Simulation summary

Crystal; Theory; Remark; Result
one S atom on free-standing monolayer 1H-MoS2 with two S vacancies, one in each face and as close as they can be; HSE06-D3(BJ) on r²SCAN+rVV10 geometries; "r2SCAN+rVV10 missed the one such barrier measured; bonds of the sheet break open; only between two bound sites, not for getting free; assumes that the spin changes freely; leaving the opening costs more; changing places with one of the sheet's atoms may be far easier; partly strain, at r2SCAN+rVV10's lattice constant"; penetration barrier through the sheet from the landing site 2.39 eV
Sc adatom on free-standing 1H-MoTe2 monolayer with a Mo monovacancy; RPBE on r²SCAN+rVV10 geometries; "not checked against measurements; a trap on the path costs more to leave; leaving the opening costs more"; penetration barrier through the sheet from the landing site 0.23 eV
single cadmium adatom on suspended monolayer TiS2 (1T polytype) without defects; RPBE on r²SCAN+rVV10 geometries; not checked against measurements; penetration barrier through the sheet from the landing site 3.13 eV
lone gallium adatom on suspended monolayer 1H-TaS2 with one oxygen dopant replacing an S atom of the upper face; RPBE on rev-vdW-DF2 geometries; not checked against measurements; "top-to-bottom penetration barrier (Eb) from the as-landed adsorbed state 4.28 eV; penetration barrier from below, relative to the landing site 4.33 eV"
one Ni atom on free-standing monolayer h-BN with a four-atom hole (one N and its three neighbours) whose 6 rim atoms each carry one H; rev-vdW-DF2 on r²SCAN+rVV10 geometries; "not checked against measurements; assumes that the spin changes freely"; penetration barrier through the sheet from the landing site 0.09 eV